Simulation summary

harmonic transition-state theory on rev-vdW-DF2 run on cyclo[C(CHCH3)CHCHCHCHCH]* + O* → cyclo[C(CHCH2)CHCHCHCHCH]* + OH* on Ru(10-11) (remark: this method missed its lab check on barriers) finished: log10(kf/s⁻¹) at 200 °C, per site at unit coverages = 0.8, log10(kf/s⁻¹) at 300 °C, per site at unit coverages = 2.9, log10(kf/s⁻¹) at 400 °C, per site at unit coverages = 4.4, log10 of the reverse rate constant in s⁻¹ at 300 °C, per site at unit coverages = 3.3